First-principles data

Ga4Ni3Co2(10-10) (P-31m) | RPBE | E_ads(H) from RPBE -0.13 eV | E_ads of CH3 (RPBE) 1.22 eV | DFT-RPBE adsorption energy of atomic hydrogen minus that of CH3 -1.35 eV
LaBa2Li2P2(0001) (R-3m) | RPBE | E_ads(H) from RPBE -0.83 eV | E_ads(N) from RPBE -1.16 eV | difference in energy of adsorption (H minus N) at the GGA-RPBE level 0.33 eV
MgPd2In2Sn (R3m), (0001) surface | RPBE | E_ads(H) from RPBE 0.14 eV | E_ads of CO (RPBE) -0.37 eV | DFT-RPBE adsorption energy of atomic hydrogen minus that of CO 0.51 eV
CuZrGe2(112) (P4/nmm) | RPBE | E_ads(H) from RPBE -0.45 eV | E_ads of CH3 (RPBE) 0.75 eV | DFT-RPBE adsorption energy of atomic hydrogen minus that of CH3 -1.20 eV
Cu2Ni2Co(0001) (R-3m) | RPBE | E_ads(H) from RPBE -0.08 eV | E_ads of CO (RPBE) -0.50 eV | DFT-RPBE adsorption energy of atomic hydrogen minus that of CO 0.42 eV
GaCu(100) (C2/m) | RPBE (remark: relaxed again to a volume 8% larger than its try's) | E_ads(H) from RPBE 0.11 eV | E_ads of CH3 (RPBE) 0.63 eV | DFT-RPBE adsorption energy of atomic hydrogen minus that of CH3 -0.52 eV
CoMnFe2N4 (I-42m), (112) surface | RPBE (remark: relaxed again to a volume 8% smaller than its try's) | E_ads(H) from RPBE -0.47 eV | E_ads(O) from RPBE 0.78 eV | difference in energy of adsorption (H minus O) at the GGA-RPBE level -1.25 eV
ZrHfSb2(100) (P21) | RPBE | E_ads(H) from RPBE -0.38 eV
InZnCdCu3(001) (Pmma) | RPBE | E_ads(H) from RPBE -0.08 eV | E_ads of CH3 (RPBE) 1.15 eV | DFT-RPBE adsorption energy of atomic hydrogen minus that of CH3 -1.23 eV
Ga5CuTi2(112) (P4/mmm) | RPBE | E_ads(H) from RPBE -0.25 eV
NiCo2Mn2Sb2(111) (P-4m2) | RPBE | E_ads(H) from RPBE -0.52 eV
CuScSi(101) (Pnma) | RPBE | E_ads(H) from RPBE -0.67 eV | E_ads(C) from RPBE 2.07 eV | difference in energy of adsorption (H minus C) at the GGA-RPBE level -2.74 eV
Re2TbSiC(112) (Cmcm) | RPBE | E_ads(H) from RPBE -0.83 eV
Ni3EuNdAs4(001) (P4mm) | RPBE | E_ads(H) from RPBE -0.21 eV | E_ads of CH3 (RPBE) 0.63 eV | DFT-RPBE adsorption energy of atomic hydrogen minus that of CH3 -0.84 eV
ThTe2 (P-3m1), (0001) surface | RPBE | E_ads(H) from RPBE 1.34 eV | E_ads of CO (RPBE) -0.01 eV | DFT-RPBE adsorption energy of atomic hydrogen minus that of CO 1.35 eV
VNb6S8(100) (P2/m) | RPBE | E_ads(H) from RPBE -0.47 eV
NiGeTe(010) (Pca21) | RPBE | E_ads(H) from RPBE 0.35 eV | E_ads of CO (RPBE) -0.38 eV | DFT-RPBE adsorption energy of atomic hydrogen minus that of CO 0.74 eV
Hf2Nb3C4 (C2/m), (31-2) surface | RPBE | E_ads(H) from RPBE -0.65 eV | E_ads(N) from RPBE -2.15 eV | difference in energy of adsorption (H minus N) at the GGA-RPBE level 1.50 eV
CuZrSiAs(001) (P4/nmm) | RPBE | E_ads(H) from RPBE -0.40 eV | E_ads(N) from RPBE 0.78 eV | difference in energy of adsorption (H minus N) at the GGA-RPBE level -1.18 eV
L10 ZnPd(110) (P4/mmm) | RPBE | E_ads(H) from RPBE -0.03 eV
AlPd(52-70) (R-3) | RPBE | E_ads(H) from RPBE -0.10 eV | E_ads of CO (RPBE) -0.62 eV | DFT-RPBE adsorption energy of atomic hydrogen minus that of CO 0.52 eV
Ac2AsTe(10-14) (R-3m) | RPBE | E_ads(H) from RPBE 0.13 eV | E_ads of CO (RPBE) -0.41 eV | DFT-RPBE adsorption energy of atomic hydrogen minus that of CO 0.54 eV
HfNi2Si2 (I4/mmm), (103) surface | RPBE | E_ads(H) from RPBE -0.07 eV | E_ads of CO (RPBE) -1.21 eV | DFT-RPBE adsorption energy of atomic hydrogen minus that of CO 1.15 eV
alpha-MnAs(10-10) | RPBE | E_ads(H) from RPBE -0.11 eV